DFT results

At the LDA level, Ca2MgN2 in Cc shows an alloy formation enthalpy from the R-3c parent compounds Ca3N2 and Mg3N2 of 42.63 meV atom⁻¹.